DFT results

crystal	case	method	vacuum work function [eV]
MoReSe4	free-standing 2D crystal, +1% in-plane biaxial strain	LDA	4.52